DFT results

An In atom (bonded to 5 O and 1 H; to 6 O without the defect; 1.86 Å from the defect) at an O vacancy holding one H (charge -1; as H on metal; the missing O was bonded to 2 In and 1 Ga; nearest metals Ga at 1.8 Å, In at 2.2 Å, In at 2.2 Å, Ga at 3.4 Å and In at 3.5 Å) in amorphous oxide with a metal composition of In:Ga:Zn = 2:3:1 was studied in HSE06 on r2SCAN geometries (remark: such values missed their lab check, which had only other elements; a learned potential made the glass; it may ionize in a larger cell; metals trap two of the electrons, and in HSE06 such forms are almost never as stable as charge +1; includes a lasting rearrangement of the glass), where its ¹¹⁵In quadrupolar coupling constant C_Q equals -219 MHz.